DFT results

Task: estimate the SevenNet-l3i5 (machine-learned potential) result for VGeSn (space group No. 43).
Answer: lowest optical-branch frequency at the BZ center (negative for an imaginary mode) 15.45 cm^-1

Q: What does PBEsol give for ordered Sn3Sb0.5As1.5 (space group No. 166)?
A: The average volume per atom is 31.2 Å^3/atom.